DFT results

Sr$_2$PtSi$_3$ (P6/mmm)
functional: DFT-r2SCAN
mean Bader charge (Sr): 1.40 e
mean Bader charge (Pt): -1.71 e
mean Bader charge (Si): -0.37 e

Hf$_2$Co$_2$Cu (Immm)
functional: DFT-r2SCAN
mean Bader charge (Hf): 1.46 e
mean Bader charge (Co): -1.16 e
mean Bader charge (Cu): -0.58 e

LaYAu$_4$ (P4/mmm)
functional: DFT-r2SCAN
mean Bader charge (La): 1.61 e
mean Bader charge (Y): 1.83 e
mean Bader charge (Au): -0.86 e

Pd$_5$Ga$_6$ (Immm)
functional: DFT-r2SCAN
mean Bader charge (Pd): -0.59 e
mean Bader charge (Ga): 0.49 e

RaNp$_2$F$_{11}$ (Ibam)
functional: r2SCAN+U
mean Bader charge (Ra): 1.83 e
mean Bader charge (Np): 2.99 e
mean Bader charge (F): -0.71 e

Cu$_3$NiTi$_8$S$_{16}$ (R3m)
functional: DFT-r2SCAN
mean Bader charge (Cu): 0.62 e
mean Bader charge (Ni): 0.55 e
mean Bader charge (Ti): 1.79 e
mean Bader charge (S): -1.05 e

V6WAl (Amm2)
functional: DFT-r2SCAN
mean Bader charge (V): 0.26 e
mean Bader charge (W): -1.47 e
mean Bader charge (Al): -0.06 e

HfPdAg (Cmcm)
functional: DFT-r2SCAN
mean Bader charge (Hf): 1.74 e
mean Bader charge (Pd): -1.13 e
mean Bader charge (Ag): -0.61 e